{"formula": "La₄Al₂O₉", "sg": "P2₁/c", "xc": "r2SCAN+rVV10", "formation energy per atom [eV/atom]": -3.66}
{"formula": "scheelite ScVO₄", "xc": "r2SCAN+rVV10", "formation energy per atom [eV/atom]": -3.17}